{"compound": "hexagonal Ti2ZnN", "space_group": "P6_3/mmc", "system": "As_N defect, 1 in 8", "method": "vdW-DF-cx", "remark": "doubtful: it includes the strain energy of another functional's geometry", "substitution energy [eV]": 6.1}
{"compound": "tetragonal Ag3Al5", "space_group": "P-4m2", "system": "Zn_Ag defect (next to 4 Ag and 8 Al), 1 in 12", "method": "r²SCAN+SOC", "remark": "doubtful", "density of states within about 0.4 eV of the Fermi level [states/eV per atom]": 0.350}
{"compound": "tetragonal Hf3Mn2Ir", "space_group": "P4/mmm", "system": "Co_Mn defect, 1 in 8", "method": "PET-OMat-S (machine-learned potential)", "substitution energy [eV]": -0.5}
{"compound": "rhombohedral Ru3PtGa4", "space_group": "R-3m", "system": "V_Pt^{0} defect, 32-atom cell", "method": "r²SCAN", "density of states within about 0.4 eV of the Fermi level [states/eV per atom]": 0.379}
{"compound": "trigonal PtTe2", "space_group": "P-3m1", "method": "r²SCAN", "density of states within about 0.4 eV of the Fermi level [states/eV per atom]": 0.371}
{"compound": "tetragonal La4YSe5 (1 1 0)", "space_group": "I4/mmm", "system": "11.9 Å film", "method": "PBEsol", "surface energy [J/m²]": 0.6}
{"compound": "GaAl2PSb2", "space_group": "Imm2", "system": "(100) surface, 6.3 Å film", "method": "GW (G₀W₀@r²SCAN)", "calculated smallest direct gap [eV]": 1.595}
{"compound": "Mg5Ag2Zn", "space_group": "Pbam", "system": "Li substituting for Zn, 1 in 4", "method": "r²SCAN", "substitution energy [eV]": 0.0}
{"compound": "hexagonal RbLuO2 (11-20)", "space_group": "P6_3/mmc", "system": "6.8 Å film", "method": "HSE06", "calculated band gap [eV]": 3.0}
{"compound": "rhombohedral FrNa2Cu3P2", "space_group": "R-3m", "system": "P_Cu^{0} defect, 32-atom cell", "method": "r²SCAN+D3(BJ)-ATM", "calculated widest gap near the Fermi level [eV]": 0.409, "calculated gap between filled and empty levels [eV]": 0.000}
{"compound": "Sr2CuSi", "space_group": "R3m", "system": "(11-20) surface, 10.4 Å film", "method": "PET-OMAD-S (machine-learned potential)", "surface energy [J/m²]": 0.7}
{"compound": "NaCdSbS3", "space_group": "C2/c", "method": "LDA", "remark": "doubtful: it includes the strain energy of another functional's geometry", "formation energy [eV per atom]": -0.7}
{"compound": "tetragonal Ni3Si", "space_group": "I4/mmm", "system": "V_Ni^{0} defect (site 3 of 3), 32-atom cell, Ni-rich", "method": "MACE-MPA-0 (machine-learned potential)", "formation energy [eV]": 1.1}
{"compound": "monoclinic NbCr2Se6", "space_group": "C2/m", "system": "B_i^{0} defect, 27-atom cell", "method": "rVV10", "density of states within about 0.4 eV of the Fermi level [states/eV per atom]": 0.438, "spin polarisation near the Fermi level [%]": 44.02, "net spin moment of the cell [μB]": 15.99, "largest spin moment on one atom [μB]": 2.763}
{"compound": "monoclinic Zr6C5O", "space_group": "C2/m", "method": "LDA", "density of states within about 0.4 eV of the Fermi level [states/eV per atom]": 0.235}
{"compound": "LaInAl", "space_group": "P-6m2", "method": "r²SCAN-L", "density of states within about 0.4 eV of the Fermi level [states/eV per atom]": 0.545}
{"compound": "TiNbCAs", "space_group": "P-6m2", "system": "(11-20) surface, 6.5 Å film", "method": "PET-MAD-S 1.6 (machine-learned potential)", "surface energy [J/m²]": 2.4}
{"compound": "rhombohedral Zr3Ti5N8", "space_group": "R-3m", "system": "C_N defect (site 3 of 4), 4.17% C", "method": "TASK", "density of states within about 0.4 eV of the Fermi level [states/eV per atom]": 0.353}
{"compound": "tetragonal Sr2Au4ZnAl3", "space_group": "P-4m2", "system": "Ag_Au defect (site 2 of 3), 12.5% Ag", "method": "r²SCAN+SOC", "density of states within about 0.4 eV of the Fermi level [states/eV per atom]": 0.476}
{"compound": "HfTi3C2N2", "space_group": "P4mm", "method": "SevenNet-l3i5 (machine-learned potential)", "shear modulus (Hill average) [GPa]": 160.8, "Young's modulus (Hill average) [GPa]": 399.1, "elastic constant C11 [GPa]": 458.6, "elastic constant C12 [GPa]": 174.4, "elastic constant C13 [GPa]": 133.7, "elastic constant C33 [GPa]": 509.5}
{"compound": "tetragonal TiV4Pt5 (1 1 0)", "space_group": "P4/mmm", "system": "7.6 Å film", "method": "r²SCAN", "surface energy [J/m²]": 2.7}
{"compound": "tetragonal Nb2Co2In (1 0 1)", "space_group": "P4/mbm", "system": "8.4 Å film", "method": "HSE06", "work function [eV]": 3.8}
{"compound": "monoclinic ZrSnS2Se2", "space_group": "C2/m", "system": "2D sheet, 3 layers", "method": "r²SCAN+rVV10", "electron affinity [eV]": 6.2}
{"compound": "monoclinic MgNb2O6", "space_group": "P2_1/c", "system": "O_i^{0} defect, 36-atom cell, from the pure elements", "method": "TM", "remark": "doubtful: it includes the strain energy of another functional's geometry", "formation energy [eV]": 1.4}